First-principles data

MACE-MPA-0 (machine-learned potential) predicts that NiAs-type NiTe (P63/mmc) (-0.5% biaxial strain in the (0001) plane) has an elastic strain energy of 0.491 meV/atom and a direction-averaged in-plane stress σip (positive for tension) of -0.841 GPa.